First-principles data

ordered In0.75Ga0.25Sb in P-43m, #215 was studied in MACE-MPA-0+D3(BJ) (machine-learned potential), where its bulk modulus equals 47 GPa. Sc4O3SeS2 in C2 was studied in DFT (PBE), where its bulk modulus equals 109 GPa. Within PET-OMat-S+D3(BJ) (machine-learned potential), β-Si3N4 is found to have a bulk modulus of 240 GPa. Experiment gives it a bulk modulus of 236 GPa (β). Within DFT (r2SCAN), zircon ThGeO4 is found to have a bulk modulus of 169 GPa. Experimentally, ThGeO4 (I41/amd) has a bulk modulus of 186 GPa (zircon). Within SevenNet-l3i5 (machine-learned potential), RhCuF8 in Imm2 (remark: doubtful: the cell is unstable against strain in DFT) is found to have a bulk modulus of 14 GPa. Mn3InC in Pm-3m, #221 was studied in PET-OMat-S (machine-learned potential), where its bulk modulus equals 112 GPa. LuB2C2 in P4/mbm, #127 was studied in DFT (r2SCAN), where its bulk modulus equals 193 GPa. Within DFT (PBE), ordered Mg0.5Zn0.5F2 in Cmmm, #65 is found to have a bulk modulus of 95 GPa. Within PET-OMAD-S (machine-learned potential), Zn6Te5Se in P-4m2, #115 is found to have a bulk modulus of 50 GPa. Within DFT (PBE), ZnSiN2 in R3m is found to have a bulk modulus of 168 GPa. Within PET-OMAD-S (machine-learned potential), ordered Zr0.5Ti0.5Ta6 in R-3, #148 is found to have a bulk modulus of 161 GPa. Within r2SCAN+D3(BJ)-ATM, In2GaN3 in Cm, #8 is found to have a bulk modulus of 158 GPa.